Task: estimate the HISS result for hydrogen-occupied oxygen vacancy (one H) in a-In-Ga-Zn-O, metal atomic ratio In:Ga:Zn = 1:2:1 (Fermi level at E_c, μ referenced to ½E[O2] and ½E[H2]) (remark: a learned potential made the glass; not checked against measurements; some of its traps are shallow in r2SCAN, and may ionise in a larger cell).
Answer: root-mean-square deviation of the formation energy from its site average, charge -1 0.54 eV

Q: What does DD-PBE0 give for substitutional N at the O site in a-InGaZnO with In:Ga:Zn = 2:1:3 (Fermi level at E_c, μ referenced to ½E[N2] and ½E[O2]) (remark: a learned potential made the glass; not checked against measurements, and a related check on crystals missed)?
A: The root-mean-square deviation of the formation energy from its site average, charge +1 is 0.48 eV and the root-mean-square deviation of the formation energy from its site average, charge -1 is 0.32 eV.

Q: What does r2SCAN give for oxygen vacancy in amorphous In–Ga–Zn–O (In:Ga:Zn = 3:1:2) (Fermi level at the conduction band edge, relative to ½O2) (remark: a learned potential made the glass; not checked against measurements)?
A: The root-mean-square deviation of the formation energy from its site average, charge +2 is 0.57 eV.

Q: What does HSE06 give for an O vacancy holding one H in amorphous In-Zn oxide (In:Zn = 2:1) (Fermi level at the conduction band minimum, against ½O2 and ½H2) (remark: a learned potential made the glass; not checked against measurements; some of its traps are shallow in r2SCAN, and may ionise in a larger cell)?
A: The root-mean-square deviation of the formation energy from its site average, charge -1 is 0.71 eV.

Q: What does DD-PBE0 give for H interstitial in amorphous In-Ga-Zn-O (In:Ga:Zn = 2:2:1) (Fermi level at the conduction band edge, relative to ½H2) (remark: a learned potential made the glass; not checked against measurements; some of its traps are shallow in r2SCAN, and may ionise in a larger cell)?
A: The root-mean-square deviation of the formation energy from its site average, charge -1 is 0.48 eV.

Q: What does HSE06 give for O interstitial in amorphous In-Ga-Zn-O (In:Ga:Zn = 4:2:3) (Fermi level at the conduction band edge, relative to ½O2) (remark: a learned potential made the glass; not checked against measurements, and a related check on crystals missed)?
A: The root-mean-square deviation of the formation energy from its site average, charge 0 is 0.17 eV and the root-mean-square deviation of the formation energy from its site average, charge -2 is 0.52 eV.

Task: estimate the HSE06 (relaxed in HSE06) result for an O vacancy in amorphous In-Ga oxide (In:Ga = 1:2) (Fermi level at the conduction band minimum, against ½O2) (remark: a learned potential made the glass; not checked against measurements).
Answer: root-mean-square deviation of the formation energy from its site average, charge +2 0.81 eV

Q: What does HSE06 (relaxed in HSE06) give for hydrogen-occupied oxygen vacancy (one H) in a-In-Ga-Zn-O, metal atomic ratio In:Ga:Zn = 5:1:6 (Fermi level at E_c, μ referenced to ½E[O2] and ½E[H2]) (remark: a learned potential made the glass; not checked against measurements; some of its traps are shallow in r2SCAN, and may ionise in a larger cell)?
A: The root-mean-square deviation of the formation energy from its site average, charge -1 is 0.66 eV.

Q: What does DD-PBE0 give for an O vacancy in amorphous In-Ga-Zn oxide (In:Ga:Zn = 3:2:1) (Fermi level at the conduction band minimum, against ½O2) (remark: a learned potential made the glass; not checked against measurements)?
A: The root-mean-square deviation of the formation energy from its site average, charge +2 is 0.58 eV.

Q: What does DD-PBE0 give for a substitutional chlorine impurity (Cl_O) in amorphous InGaZnO4 prepared by melt quenching at 270 K/ps (Fermi level at E_c, μ referenced to ½E[Cl2] and ½E[O2]) (remark: a learned potential made the glass; not checked against measurements; some of its traps are shallow in r2SCAN, and may ionise in a larger cell)?
A: The root-mean-square deviation of the formation energy from its site average, charge -1 is 0.89 eV.

Q: What does r2SCAN give for H interstitial in amorphous In-Ga-Zn-O (In:Ga:Zn = 1:3:2) (Fermi level at the conduction band edge, relative to ½H2) (remark: a learned potential made the glass; not checked against measurements)?
A: The root-mean-square deviation of the formation energy from its site average, charge +1 is 0.21 eV and the intersite standard deviation of the energy of formation at charge -1 (hydride centres only at charge -1) is 0.20 eV.

Q: What does HISS give for substitutional Cl at the O site in a-InGaZnO with In:Ga:Zn = 2:3:1 (Fermi level at E_c, μ referenced to ½E[Cl2] and ½E[O2]) (remark: a learned potential made the glass; not checked against measurements)?
A: The root-mean-square deviation of the formation energy from its site average, charge +1 is 0.41 eV.